According to DFT (PBE), a neutral native O interstitial (O_i) in ordered Ge0.25Si0.75O2 [Cmmm] (24-atom simulation cell) has a maximum host-atom displacement Δr_max of 0.692 Å. According to DFT (PBE), a neutral missing In atom (VIn) (next to 1 N) in In3AlNP3 [Amm2] (32-atom simulation cell) has a maximum host-atom displacement Δr_max of 0.756 Å. At the DFT-LDA level, the neutral Cu interstitial (Cu_i) in wurtzite indium nitride (36-atom simulation cell) shows a maximum host-atom displacement Δr_max of 0.160 Å. According to rev-vdW-DF2, a neutral native Mo interstitial (Mo_i) in molybdenite (molybdenum disulfide) [P63/mmc] (24-atom simulation cell) has a maximum host-atom displacement Δr_max of 0.954 Å. According to DFT (PBEsol), the neutral Li interstitial (Li_i) in CoV2O4 [Fd-3m] (28-atom simulation cell) (remark: doubtful) has a maximum host-atom displacement Δr_max of 0.361 Å. According to DFT (PBE), a neutral N interstitial in Ti2N2O [Cmc21] (30-atom cell) has a maximum host-atom displacement Δr_max of 0.668 Å. At the r2SCAN meta-GGA level, the neutral H interstitial (H_i) in hcp magnesium (36-atom simulation cell) shows a maximum host-atom displacement Δr_max of 0.075 Å. At the rev-vdW-DF2 level, a neutral F interstitial in BN [P-6m2] (36-atom cell) shows a maximum host-atom displacement Δr_max of 0.284 Å. At the DFT (PBE) level, a neutral missing O atom (VO) (site 2 of 6) in Ba2SrTi3O9 [P4mm] (30-atom simulation cell) shows a maximum host-atom displacement Δr_max of 0.355 Å. At the DFT (PBEsol) level, a neutral missing O atom (VO) (site 3 of 6) in ordered Hf0.75Zr0.25O2 [Pmm2] (24-atom simulation cell) shows a maximum host-atom displacement Δr_max of 0.106 Å. At the r2SCAN meta-GGA level, the neutral F interstitial (F_i) in CsRbNi2Cl6 [P-6m2] (30-atom simulation cell) shows a maximum host-atom displacement Δr_max of 1.558 Å. At the r2SCAN meta-GGA level, a neutral Rh interstitial in Rh [Fm-3m] (27-atom cell) shows a maximum host-atom displacement Δr_max of 0.369 Å. At the DFT (PBEsol) level, the neutral O interstitial (O_i) in ordered Cd0.5Zn0.5S [P3m1] (36-atom simulation cell) shows a maximum host-atom displacement Δr_max of 0.503 Å. According to DFT-LDA, a neutral native Ge interstitial (Ge_i) in ordered Sn0.5Ge0.5 [P-3m1] (36-atom simulation cell) has a maximum host-atom displacement Δr_max of 2.180 Å. According to DFT (PBEsol), a neutral O interstitial in YPtBi [R3m] (under -1.5% of biaxial strain in the (111) plane, 24-atom cell) has a maximum host-atom displacement Δr_max of 0.478 Å. According to DFT (PBE), the neutral O interstitial (O_i) in NiAs-type PtSn [P63/mmc] (32-atom simulation cell) has a maximum host-atom displacement Δr_max of 0.433 Å. According to DFT (PBEsol), the neutral Li interstitial (Li_i) in NaOH (sodium hydroxide) [Pbcm] (24-atom simulation cell) has a maximum host-atom displacement Δr_max of 1.415 Å. According to r2SCAN meta-GGA, a neutral Li interstitial in NaLiGa8 [C2/m] (30-atom cell) has a maximum host-atom displacement Δr_max of 1.282 Å. According to DFT (PBEsol), a neutral native As interstitial (As_i) in Ga6As5Sb [R3] (24-atom simulation cell) has a maximum host-atom displacement Δr_max of 1.543 Å. At the DFT (PBEsol) level, the neutral H interstitial (H_i) in In2GaAlO6 [P-6m2] (30-atom simulation cell) shows a maximum host-atom displacement Δr_max of 0.394 Å. According to DFT (PBE), a neutral H interstitial in CaO [I4/mmm] (under +3% of biaxial strain in the (001) plane, 32-atom cell) has a maximum host-atom displacement Δr_max of 0.266 Å. At the DFT (PBE) level, the neutral F interstitial (F_i) in orthorhombic lanthanum dititanate [Cmc21] (44-atom simulation cell) shows a maximum host-atom displacement Δr_max of 0.870 Å. According to DFT (PBE), the neutral H interstitial (H_i) in TaV4Cr [F-43m] (24-atom simulation cell) has a maximum host-atom displacement Δr_max of 0.112 Å. According to DFT-LDA, a neutral native Nb interstitial (Nb_i) in NbPt2Si3 [Pmc21] (24-atom simulation cell) has a maximum host-atom displacement Δr_max of 1.464 Å. According to r2SCAN meta-GGA, the neutral Li interstitial (Li_i) in K6MgO4 [P63mc] (44-atom simulation cell) has a maximum host-atom displacement Δr_max of 1.301 Å. According to DFT (PBEsol), a neutral missing C atom (VC) in CrCS [Pmn21] (24-atom simulation cell) has a maximum host-atom displacement Δr_max of 1.255 Å. At the r2SCAN meta-GGA level, a neutral missing O atom (VO) (site 1 of 3) in beta-lithium arsenate (32-atom simulation cell) shows a maximum host-atom displacement Δr_max of 0.292 Å. At the DFT (PBE) level, a neutral C vacancy (next to 1 Si) in GeSi3C3Sn [P3m1] (32-atom cell) shows a maximum host-atom displacement Δr_max of 0.339 Å. At the DFT (PBE) level, a neutral native Zr interstitial (Zr_i) in Pb2ZrTiO6 (PZT 50/50) [P4mm] (30-atom simulation cell) shows a maximum host-atom displacement Δr_max of 1.855 Å. At the DFT (PBEsol) level, the neutral Li interstitial (Li_i) in GaB2As3 [P3m1] (24-atom simulation cell) shows a maximum host-atom displacement Δr_max of 0.119 Å. According to DFT (PBEsol), a neutral missing F atom (VF) (next to 1 Zn) in Rb2CaZnF6 [P4/mmm] (30-atom simulation cell) has a maximum host-atom displacement Δr_max of 0.172 Å. According to DFT (PBE), a neutral missing O atom (VO) (site 8 of 8) in ordered Zr0.25Ti0.75O2 [P1] (24-atom simulation cell) has a maximum host-atom displacement Δr_max of 0.350 Å.